WC run on Zn4TeS3 in P-43m (remark: doubtful: it includes the strain energy of another functional's geometry) finished: energy of mixing from ZnS and ZnTe in the F-43m structure = 51.78 meV/atom